DFT results

According to r2SCAN, an O atom (bonded to 3 In; to 4 In without the defect; 3.14 Å from the defect) at an O vacancy (charge +2; the missing O was bonded to 3 In; nearest metals In at 2.1 Å, In at 2.1 Å, In at 2.3 Å, In at 3.5 Å and In at 3.6 Å) in amorphous In2O3 (a-In2O3) (remark: not checked against measurements; a learned potential made the glass; includes a lasting rearrangement of the glass; without the cell's charged background, about 0.2 eV higher per unit of positive charge; with the core hole its sign may differ) has an initial-state chemical shift of the O 1s binding energy from its mean in the defect-free film of 0.13 eV and an initial-state O 1s core-level binding energy shift relative to the same atom in the defect-free structure of 0.02 eV.

At the PBE0-D3(BJ)//ωB97X-D3(BJ) level, gaseous SeF2 (name: selenium difluoride) (remark: this method's mean absolute error is over its lab check's limit) shows an EA_ad of 2.16 eV.

According to LAK, hcp Ru in P63/mmc (remark: not checked against measurements) has a ρ₀λ product along a (constant mean free path approximation) of 5.14 ×10⁻¹⁶ Ω m², a ρλ along the c axis at constant λ of 3.78 ×10⁻¹⁶ Ω m² and an orientation-averaged ρ₀λ figure of merit in the constant-mean-free-path approximation of 4.59 ×10⁻¹⁶ Ω m².

According to PBEsol, the 180° DW on (010) in o-ZrO2 (Pca21) (with the tetragonal pattern reversed and the polar layers in register, which is locally Pbca, strained across the polar axis by +3% along a and 0% along b) (remark: not checked against measurements) has a DW energy of 18.1 mJ/m², a barrier for rigid one-step wall motion, O staying in its cation tetrahedron of 589.6 mJ/m² and a polarization step across the wall, oxygen staying in its cation tetrahedron of 95.3 μC/cm2.

According to HSE06, interstitial C in wurtzite GaN in P63mc (with the pure elements as reservoirs) (remark: a lower state may be missing; not checked against measurements) has a defect formation energy E^f for a mid-gap Fermi level of 5.22 eV, a thermodynamically stable charge state at EF = E_VBM + Eg/2 of 1 e, a formation energy at the VBM for charge state +4 of 1.39 eV, a formation energy at the VBM for charge state +2 of 2.02 eV, a formation energy at the VBM for charge state +1 of 3.61 eV and a formation energy at the VBM for charge state 0 of 5.97 eV.

According to r²SCAN on HSE06 geometries, Ga_Hf in ordered Hf0.5Zr0.5O2 in Pc, no. 7 (polar orthorhombic phase, Hf and Zr in alternate (001) planes, charge +1, spin 1, about C1 symmetry, nucleus: O with 1 Hf at 2.05 Å and 2 Zr at 2.05 to 2.17 Å, 2.77 Å from the atom with the most spin) (remark: a lower, rearranged state exists) has a ¹⁷O quadrupole coupling constant of -1.68 MHz and an atomic spin population (Voronoi partitioning) of 0.044 electrons.

According to DD-PBE0 on HSE06 geometries, interstitial Cd in diamond cubic Si in Fd-3m (charge +1, spin 1/2, about Td symmetry, nucleus: Si with 4 Si at 2.35 to 2.36 Å, 4.72 Å from the atom with the most spin, mean of 4 alike) (remark: this charge is never the stable one; probably depends on the cell's size; the isotropic part lacks core polarization) has a ²⁹Si Fermi contact term of -18.5 MHz and an A_dip(²⁹Si) (A∥ = A_iso + 2A_dip) of -0.26 MHz.

According to HSE06 ΔSCF on r²SCAN+rVV10 geometries, an N atom (in C6H18N3Zr; bonded to 2 C and Zr; one of 3 alike) of the adsorbed product of the step Si-H* + Zr(NMe2)4 → Si-Zr(NMe2)3* + HNMe2 on Si0.5Ge0.5(100)-(2×1):H with one H per dimer atom (coverage 0.82 per nm²) (remark: its lab check passed, but had no case like this; one random arrangement of the alloy; the product may have lower forms) has a binding energy Eb of the nitrogen 1s level with respect to the vacuum level of the surface without adsorbates (calibrated to one measured line) of 402.86 eV.